Simulation summary

We ran r²SCAN on triclinic V9NiO15 [P-1] and found that its compression modulus is 230 GPa.